Simulation summary

formula & symmetry & functional & result \\
\hline
Ge3AsP2 & C2/m & r2SCAN+rVV10 & in-plane electron effective mass 0.32 mₑ; electron DOS mass mde 0.73 mₑ; effective density of states in the conduction band at 300 K 1.6e+19 cm⁻³; CB1–CB2 separation 0.27 eV; effective hole mass 0.37 mₑ; hole effective mass parallel to the layers 0.63 mₑ \\
PbC10N2H8Br2 & C2/m & r2SCAN+rVV10 & in-plane electron effective mass 3.5 mₑ; electron DOS mass mde 3.5 mₑ; effective density of states in the conduction band at 300 K 1.6e+20 cm⁻³; CB1–CB2 separation 1.18 eV; effective hole mass 2.7 mₑ; hole effective mass parallel to the layers 2.2 mₑ \\
CoSbO2I & P21/m & r2SCAN+U+rVV10 & in-plane electron effective mass 13 mₑ; electron DOS mass mde 11 mₑ; effective density of states in the conduction band at 300 K 9.5e+20 cm⁻³; energy offset of the next same-spin conduction band 0.00 eV; effective hole mass 1.2 mₑ; hole effective mass parallel to the layers 0.85 mₑ \\
PbCdOF2 & Cmcm & r2SCAN+rVV10 & in-plane electron effective mass 0.44 mₑ; electron DOS mass mde 0.40 mₑ; effective density of states in the conduction band at 300 K 6.5e+18 cm⁻³; CB1–CB2 separation 1.72 eV; effective hole mass 1.8 mₑ; hole effective mass parallel to the layers 3.1 mₑ \\
C10H8N6Se2Zn & Cmce & r2SCAN+rVV10 & in-plane electron effective mass 1.5 mₑ; electron DOS mass mde 2.4 mₑ; effective density of states in the conduction band at 300 K 9.5e+19 cm⁻³; CB1–CB2 separation 0.07 eV; effective hole mass 6.5 mₑ; hole effective mass parallel to the layers 4.8 mₑ \\
MnTiSe3 & P21/m & r2SCAN+rVV10 & in-plane electron effective mass 1.1 mₑ; electron DOS mass mde 2.0 mₑ; effective density of states in the conduction band at 300 K 6.8e+19 cm⁻³; energy offset of the next same-spin conduction band 0.03 eV; effective hole mass 1.5 mₑ; hole effective mass parallel to the layers 1.6 mₑ \\
C6H10Cl2CuN14 & P21/c & r2SCAN+rVV10 & in-plane electron effective mass 4.5 mₑ; electron DOS mass mde 9.6 mₑ; effective density of states in the conduction band at 300 K 7.5e+20 cm⁻³; energy offset of the next same-spin conduction band 0.00 eV; spin splitting between the conduction band edges 2.02 eV; effective hole mass 1.6 mₑ \\
LiSbOS & Pca21 & r2SCAN+rVV10 & in-plane electron effective mass 0.29 mₑ; electron DOS mass mde 2.0 mₑ; effective density of states in the conduction band at 300 K 7e+19 cm⁻³; CB1–CB2 separation 0.00 eV; effective hole mass 0.85 mₑ; hole effective mass parallel to the layers 0.72 mₑ \\
CaUBr6 & C2/c & r2SCAN+rVV10 & in-plane electron effective mass 20 mₑ; electron DOS mass mde 14 mₑ; effective density of states in the conduction band at 300 K 1.4e+21 cm⁻³; energy offset of the next same-spin conduction band 0.00 eV; spin splitting between the conduction band edges 0.86 eV; effective hole mass 20 mₑ \\
TlNbH2Cl8 & P-1 & r2SCAN+rVV10 & in-plane electron effective mass 2.4 mₑ; electron DOS mass mde 4.4 mₑ; effective density of states in the conduction band at 300 K 2.3e+20 cm⁻³; CB1–CB2 separation 0.01 eV; effective hole mass 2.6 mₑ; hole effective mass parallel to the layers 1.9 mₑ \\
C7H14INaO6 & C2221 & r2SCAN+rVV10 & in-plane electron effective mass 0.89 mₑ; electron DOS mass mde 2.6 mₑ; effective density of states in the conduction band at 300 K 1e+20 cm⁻³; CB1–CB2 separation 0.00 eV; effective hole mass 11 mₑ; hole effective mass parallel to the layers 7.8 mₑ \\
TbBiCl6 & C2 & r2SCAN+rVV10 & in-plane electron effective mass 5.8 mₑ; electron DOS mass mde 7.5 mₑ; effective density of states in the conduction band at 300 K 5.1e+20 cm⁻³; CB1–CB2 separation 0.12 eV; effective hole mass 3.4 mₑ; hole effective mass parallel to the layers 3.6 mₑ \\
SmYS2Cl2 & Pmm2 & r2SCAN+rVV10 & in-plane electron effective mass 1.0 mₑ; electron DOS mass mde 1.3 mₑ; effective density of states in the conduction band at 300 K 3.9e+19 cm⁻³; CB1–CB2 separation 0.19 eV; effective hole mass 0.55 mₑ; hole effective mass parallel to the layers 0.36 mₑ \\
VO3H & P21/m & r2SCAN+rVV10 & in-plane electron effective mass 2.1 mₑ; electron DOS mass mde 5.1 mₑ; effective density of states in the conduction band at 300 K 2.8e+20 cm⁻³; CB1–CB2 separation 0.33 eV; effective hole mass 8.8 mₑ; hole effective mass parallel to the layers 6.3 mₑ \\
ScRhCl6 & C2 & r2SCAN+rVV10 & in-plane electron effective mass 5.9 mₑ; electron DOS mass mde 9.7 mₑ; effective density of states in the conduction band at 300 K 7.6e+20 cm⁻³; CB1–CB2 separation 0.05 eV; effective hole mass 3.6 mₑ; hole effective mass parallel to the layers 4.8 mₑ \\
SmPaSe4 & C2/m & r2SCAN+rVV10 & in-plane electron effective mass 3.5 mₑ; electron DOS mass mde 9.2 mₑ; effective density of states in the conduction band at 300 K 7e+20 cm⁻³; CB1–CB2 separation 0.00 eV; effective hole mass 0.61 mₑ; hole effective mass parallel to the layers 0.54 mₑ \\